Computed values

Ta [Im-3m], jump of one solute Sn atom into a neighboring Ta vacancy, 2.86 Å jump with fractional vector 0.5, 0.5, 0.5 / LAK + a wind-force scattering model (remark: the same calculation in r2SCAN missed its lab check; its sign is often wrong in transition metals) / electron-wind coefficient K = Z*_wind ρ for current along the jump (negative for a push along the electron flow) 82 μΩ·cm
amorphous InGaZnO4 (cooled at 3 K/ps), O atom (bonded to 2 In and 1 Zn at 2.00 to 2.20 Å), defect-free, quenched sample 4 / HSE06 on r²SCAN geometries (remark: such values missed their lab check; a learned potential made the glass) / ¹⁷O quadrupolar coupling constant C_Q 6.19 MHz
adsorbate-free Ir(111), Cl atom (in Cl2In; bonded to In) of reacted InCl3 (split into Cl2In (on Ir) and Cl (on Ir)), adsorbate coverage of 0.98 per nm² / RPBE ΔSCF on r²SCAN+rVV10 geometries (remark: its lab check passed, but had no case like this; other products may be lower; a charge-transfer final state, so the main line may lie higher) / BE(Cl 2p3/2) relative to the Fermi edge with single-line experimental calibration 197.94 eV
amorphous InZnO_x (In/Zn = 1/1), In atom (bonded to 5 O; 3.00 Å from the defect) at an O vacancy (charge 0; the missing O was bonded to 1 In and 3 Zn; nearest metals Zn at 1.5 Å, Zn at 1.7 Å, Zn at 1.7 Å, Zn at 2.7 Å and In at 3.0 Å) / HSE06 on r²SCAN geometries (remark: such values missed their lab check, which had only other elements; a learned potential made the glass; it may ionize in a larger cell; includes a lasting rearrangement of the glass) / C_Q(¹¹⁵In) 169 MHz
H-terminated Si₀.₅Ge₀.₅(100)-(2×1) with one H per dimer atom, etch step (*Si)SiF3 + HF(g) + H2O(g) → *SiH + H2O(g) + SiF4(g) (HF breaking the last Si-Si back bond, with H2O as the proton's relay; once the site has reacted with 2 HF), 1.22 nm² cell, at the silicon atom that initially has bonds of 1.58, 1.59 and 1.59 Å to fluorine and 2.33 Å to silicon and loses the 2.33 Å bond / HSE06-D3(BJ)//r²SCAN+rVV10 (remark: its k-points omit Γ, so the gap may be too wide; one random arrangement of the alloy; the saddle covers only a later part of the step) / calculated band gap of the thin slab at the transition state, including surface states 2.16 eV
isolated neutral Sc–La diatomic system, lowest-energy electronic solution found, classical scattering integral over the repulsive part of the pair potential, energy as E_CM / scalar-relativistic CCSD(T) (remark: not checked against measurements; a point of its curve is missing; less sure, as one determinant describes the pair poorly) / cross section for momentum transfer at an energy of 100 eV 4.76 Å² / cross section for momentum transfer at an energy of 300 eV 2.89 Å² / cross section for momentum transfer at an energy of 1000 eV 1.47 Å² / cross section for momentum transfer at an energy of 3000 eV 0.755 Å²
Mo(N(CH3)2)4 adsorbed on Mo(321) / r²SCAN+rVV10//rev-vdW-DF2 (remark: the same calculation in rev-vdW-DF2 missed its lab check; some starts fell apart, so it may be short-lived) / adsorption energy ΔE_ads (exothermic negative) -4.80 eV / formation energy w.r.t. Mo(s) + CH₄(g) + NH₃(g) + H₂(g) 5.44 eV
(111) surface of gold carrying 0.9 Cl per nm² on the terrace, etch step *AuCl + *Cl → AuCl2(g) (the Au is an adatom, and takes Cl from the terrace), 1.16 nm² slab cell / r²SCAN+rVV10 (remark: not checked against measurements; the open-shell product is less sure) / E_rxn to the isolated products 2.56 eV / reaction energy of the product desorption step 2.99 eV
hydroxylated monoclinic HfO2(-111), with 2.3 terminal OH and 2.3 bridging OH per nm², surface Hf atom (bonded to 6 O, and to O of the adsorbate; 1.6 Å below the adsorbate-free surface's top heavy atom) beside the adsorbed product of the step Ru(chd)(CO)3 → Ru(chd)(CO)2* + CO (chd = 1,3-cyclohexadiene), coverage 0.76 per nm² / HSE06 ΔSCF on r²SCAN+rVV10 geometries (remark: its lab check passed, but had no case like this; its calibration, in a metal, may not carry over; the product may have lower forms; less sure for a transition metal in a compound) / binding energy E_b of the hafnium 4f7/2 level with respect to the vacuum level of the surface without adsorbates (calibrated to one measured line) 21.67 eV
ZrCl4 adsorbed on hydroxylated bixbyite In2O3(111), with 3.4 bridging OH per nm², coverage 0.56 per nm², reacted: split into ZrCl3 (on In and O) and Cl (on In), 1 Zr-Cl bond opened / r²SCAN+rVV10 (remark: not checked against measurements; other products may be lower) / reaction energy for chemisorption from the gas, with reaction at the surface (negative = exothermic) -3.49 eV
10-cation-layer free-standing (11-20) slab of hexagonal wurtzite AlN (P63mc), double-sided HCl adsorption, 1 per side per 27 Å² cell / r²SCAN+rVV10 (remark: not checked against measurements) / d_1,2 (cation layers numbered from the surface, mean of both surfaces) 1.466 Å / d_2,3 (cation layers numbered from the surface, mean of both surfaces) 1.563 Å / d_3,4 (cation layers numbered from the surface, mean of both surfaces) 1.551 Å / d_4,5 (cation layers numbered from the surface, mean of both surfaces) 1.550 Å / d_5,6 (cation layers numbered from the surface, mean of both surfaces) 1.553 Å
CH₃NCCH₂ adsorbate on RuAl(100), Al-terminated / optB88-vdW//rev-vdW-DF2 (remark: the same calculation in rev-vdW-DF2 missed its lab check on binding energies) / harmonic free energy of adsorption at 10 Pa and 200 °C -1.12 eV / harmonic free energy of adsorption at 10 Pa and 300 °C -0.82 eV / harmonic free energy of adsorption at 10 Pa and 400 °C -0.53 eV
TiN(100) surface without adsorbates, reaction MoO2Cl2 → MoO2Cl* + Cl* (dissociative adsorption), in-plane supercell area 1.16 nm² / r²SCAN+rVV10 (remark: not checked against measurements) / binding energy before reaction (negative if bound) -4.87 eV / energy change on going from the separated reactants to the product -4.26 eV
amorphous ZrO₂ layer between (001)-oriented TiN electrodes with an additional 5.2 oxygen atoms per square nanometre, N atom (bonded to 5 Ti at 2.07 to 2.25 Å; in the electrode's outer plane) in a stack / r²SCAN ΔSCF (remark: atoms' shifts narrowly missed their lab check; one small model of the interface) / N 1s XPS peak position in binding energy (E_F = 0, calibrated to one measured peak) 396.39 eV / N 1s core-level shift (CLS) with respect to the mean line inside the electrode -0.88 eV
clean ruthenium (0001) surface, MoO2Cl2 adsorbed on a full inhibitor layer of pyridine (bound by pyridine → pyridine*; 2.5 per nm²), in-plane cell area 1.57 nm² / optB88-vdW//r²SCAN+rVV10 (remark: not checked against measurements; the inhibitors move aside, over an unknown barrier) / adsorption energy of the intact molecule, negative when bound -1.93 eV
gas-phase reaction TiCl3(NSi2H6) → TiCl3 + NSi2H6, NSi2H6: disilylamido / PBE0-D3(BJ) (remark: not checked against measurements) / BDE_298 354.5 kJ/mol / reaction entropy at 298 K and 1 bar 195 J/(mol K)
the gas-phase dissociative electron attachment e⁻ + CNMe → CN + CH3⁻, parent molecule: methyl isocyanide / ωB97M-V//ωB97X-D3(BJ) (remark: not checked against measurements; unsure, as CCSD(T) disagrees) / reaction threshold energy from thermochemistry at 0 K 4.51 eV
reaction Ti(N(CH3)2)3(Cp)* → Ti(CH3NCH2)(N(CH3)2)2(Cp)* + H* on Si-terminated C54-TiSi2(111) / harmonic transition-state theory on RPBE//rev-vdW-DF2 (remark: the barrier may be too low, as DFT didn't follow the whole path) / log10 of the site-normalized backward rate constant in s⁻¹ at unit coverages, 300 °C 5.1 / log₁₀ of the surface reaction probability per collision from the gas phase at 300 °C -23.1
a-InGaZnO (In:Ga:Zn = 2:1:1), O atom (bonded to 2 In and 1 Ga; to 2 In, 1 Ga and 1 Zn without the defect; 1.36 Å from the defect) at interstitial H (charge -1; as a hydroxyl; nearest metals Zn at 2.1 Å, Zn at 2.3 Å, Ga at 2.3 Å, In at 2.7 Å and In at 3.0 Å) / LAK on r²SCAN geometries (remark: such values missed their lab check; a learned potential made the glass; it may ionize in a larger cell; metals trap two of the electrons, and in HSE06 such forms are almost never as stable as charge +1) / ¹⁷O quadrupolar coupling constant C_Q -2.19 MHz
electron-impact dissociative attachment of GaH₃(C₂H₄) gas forming GaH₂(C₂H₄) and H⁻ / PBE0-D3(BJ)//ωB97X-D3(BJ) (remark: not checked against measurements) / reaction threshold energy from thermochemistry at 0 K 2.16 eV
water-induced Y–O bond scission in aqueous Y(OH)₂(H₂O)-OY(OH)₂(H₂O) (a molecular model of Y₂O₃), microsolvated by 3 additional waters, hydrolysis in pure water / ωB97M-V/C-PCM//B3LYP-D4 (remark: this method missed its lab check; in ωB97M-V/SMD it lies below a neighboring minimum, so is no barrier from that side; includes the metal's uptake of water; the metal may hold too few waters; forms with a further bridge, which can be much lower, were left out) / ΔG_TS relative to the free reactants for Y–O bond scission at 25 °C -30.9 kJ/mol
MoO(OH)N* → MoON* + OH* on the Mo/N-terminated β-Mo₂N(001) surface / harmonic transition-state theory on rev-vdW-DF2 (remark: this method missed its lab check on barriers) / log10 of the rate constant of the forward reaction in s⁻¹ at 200 °C 0.8 / log10 of the rate constant of the forward reaction in s⁻¹ at 300 °C 2.8 / log10 of the rate constant of the forward reaction in s⁻¹ at 400 °C 4.2 / log10 of the site-normalized backward rate constant in s⁻¹ at unit coverages, 300 °C 9.5
wurtzite GaN [No. 186], defect pair of fluorine replacing nitrogen and an interstitial fluorine atom, charge +1, atom: Ga with 3 N at 1.90 to 1.91 Å and 1 F at 1.93 Å, 1.9 Å from the defect / PBEsol ΔSCF on r²SCAN geometries (remark: such values missed their lab check, which had only other elements) / Ga 2p core-level binding energy shift from the defect-free crystal 0.96 eV
Er-doped m-ZrO₂ (P21/c), 6.25 cat% Er, with 1.56% compensating O vacancies, epitaxially strained to the (001) plane of the polar phase at -2% biaxial strain, in its own lowest-energy orientation, single Zr₃₀Er₂O₆₃ SQS / r²SCAN (remark: not checked against measurements) / smallest of the three pseudocubic lattice parameters 4.985 Å / intermediate pseudocubic lattice parameter 5.189 Å / largest pseudocubic lattice parameter 5.426 Å